Calculated properties

Task: estimate the DFT (r2SCAN) result for Mn2CoPO7 [Cm].
Answer: magnetic moment 0.00 Bohr magnetons per atom

Task: estimate the DFT (r2SCAN) result for tantalum carbide [#186] (started as P63mc (form 2)) (remark: doubtful: it includes the strain energy of another functional's geometry).
Answer: ΔE relative to P3m1 0.45 meV atom⁻¹